Formula; Space group; Method; Result; measured
RuAg2O4; Pnma, No. 62; r2SCAN; "energy above hull (E_hull) 0.0 meV/atom; cohesive energy Ec 3.96 eV atom⁻¹; ρ_calc 6.97 g/cm^3"; -
C13H13Cl4N2OSb; P-1, No. 2; r2SCAN+rVV10; "chlorine 3p occupation number per atom 5.5; DOS-weighted average of E − E_VBM over occupied Cl 3p states -1.97 eV"; -
Mo3Fe2AgO12; P-1, No. 2; r2SCAN+U; "C45 -0.5 GPa; C46 -0.8 GPa; C56 2.1 GPa"; -
CsCl-type RbBr; Pm-3m; r2SCAN+rVV10 shifted to the HSE06 gap; "RI (long-wavelength limit) 1.70; high-frequency dielectric constant ε∞ 2.91; n at 589 nm 1.73; Abbe no. 39; energy at which direct absorption first reaches 1 per micrometre 5.58 eV; calculated absorption edge offset above Eg 0.18 eV"; RbBr (Fm-3m): refractive index 1.523 (long-wavelength limit, n infinity), electronic permittivity 2.36 (square of refractive index)
Ir2O5; C2/c, No. 15; r2SCAN; magnetic moment 0.00 μB/atom; -
Zn16IrY2; R3m, No. 160; r2SCAN; "σ_abs/V for a small spherical nanoparticle in water at λ = 400–700 nm 14 μm²/μm³; σ_abs/V for a small spherical nanoparticle in water at λ = 700–1350 nm 4.2 μm²/μm³"; -
Hf3PtCu2; P-3m1; r2SCAN; "unscreened Drude ħω_p 3.32 eV; smallest principal value of unscreened ħω_p 2.93 eV; position of the lowest plasmon resonance 14.48 eV; −ε′/ε″ (633 nm) 0.37; percentage of solar radiation absorbed by an opaque slab 41 %; VLT (10 nm film) 34 %"; -
MgBa2F6; P2_1/c, No. 14; r2SCAN; "mean Ba Bader volume 24.2 Å³; mean Mg Bader volume 4.3 Å³; mean F Bader volume 16.3 Å³"; -
Sr2LaRuO6; P21/c; r2SCAN; "hydrostatic pressure coefficient of the energy gap -4.2 meV/GPa; calculated band-gap deformation potential dE_g/d ln V 0.56 eV; calculated dE_g^dir/d ln V 0.52 eV; volume scaling exponent of the magnetic moment 0.10; inverse volume compressibility 134 GPa"; -
SrGa2TiO6; C2/c; HSE06; calculated energy band gap 5.34 eV; -
C14H12N2O2; Pc, No. 7; r2SCAN+rVV10; average volume per atom 9.3 A^3/atom; -
Hg2MgRb2Se4; C2/m, No. 12; r2SCAN+rVV10; "principal component of the electric field gradient at the rubidium site 1.80 ×10²¹ V/m²; η of the EFG at Rb 0.68; magnitude of the Rb quadrupole coupling constant 5.81 MHz; highest ν_NQR(Rb) 3.12 MHz; principal component of the electric field gradient at the magnesium site 3.02 ×10²¹ V/m²; η of the EFG at Mg 0.15"; -
C18H13Br3N2O; P-1; HSE06; "calculated Eg^dir 3.35 eV; calculated Eg (with SOC) 3.29 eV"; -
AlCo4Y4; C2/m, No. 12; r2SCAN; "average net Bader charge per Y atom 1.48 e; average net Bader charge per Co atom -1.58 e; average net Bader charge per Al atom 0.41 e"; -
Co3(SeO3)3·H2O; P-1; r2SCAN+U; "rigidity modulus 22.7 GPa; elastic modulus (E) 57.6 GPa; Poisson's coefficient ν 0.27; ρ_calc 4.15 g/cm^3; inverse volume compressibility 38.2 GPa; elastic anisotropy (universal index) 0.63"; -
Zn(VO)2(PO4)2; Fdd2; r2SCAN+U; saturation magnetization 0.15 T; -
PdMgCsF6; Imma, No. 74; r2SCAN shifted to the HSE06 gap; "RI (long-wavelength limit) 1.65; high-frequency dielectric constant ε∞ 2.72; n at 589 nm 1.73; long-wavelength refractive-index anisotropy 0.195; birefringence Δn at 589 nm 0.329; energy at which direct absorption first reaches 1 per micrometre 2.89 eV"; -
C10H8Cl2Fe; C2/c; HSE06; calculated energy band gap 4.89 eV; -
LaYUO6; P-31c; r2SCAN; E_form -3.60 eV atom⁻¹; -
YCaSb; I4/mmm, No. 139; r2SCAN+rVV10; "CIELAB lightness L* 63; color coordinate a* 1; yellowness (b*) -10; chroma C* 10"; -
YbKSiS4; P2_1, No. 4; r2SCAN; "conduction-band density-of-states effective mass 12 m0; effective DOS Nc (T = 300 K) 1e+21 cm^-3; separation between the lowest conduction band and the next one of the same spin 0.03 eV; hole effective mass 1.3 m0; valence-band density-of-states effective mass 3.6 m0; valence-band effective DOS at room temperature 1.7e+20 cm^-3"; -
AuCa2As; Fm-3m, No. 225; r2SCAN; energy separation between the two highest valence bands 1.37 eV; -
Cu5Ge2Te7; C2, No. 5; r2SCAN+rVV10; "occupied Te 5s band center relative to the Fermi level -11.69 eV; tellurium 5p occupation number per atom 4.4; occupied Te 5p band center relative to the Fermi level -3.29 eV"; -
BaAs3; P2_1/c, No. 14; r2SCAN with spin–orbit coupling; "valence-band spin splitting Δv 0.00 meV; valence-band spin-splitting constant 0.00 eV Å; SOC-induced conduction-band spin splitting 0.00 meV; conduction-band spin-splitting coefficient α 0.00 eV Å"; -